| Crystal | Symmetry | Case | Functional | Remark | Magnetic moment [μB/atom] |
|---|---|---|---|---|---|
| Mn3FeNi2 | #123 | under biaxial strain of -3% in the (110) plane | PBEsol | - | 1.89 |
| CrTiSi3C5 | #156 | +1% biaxial strain in (0001), no Poisson relaxation | r2SCANh | - | 0.20 |
| Mo2VC | #194 | in the unit cell of Ti2VC | HSE06 | - | 0.25 |
| CoMn3Ni4 | P4/mmm | +2.4% uniaxial strain along [110] | PBEsol+SOC | not the ground state | 0.99 |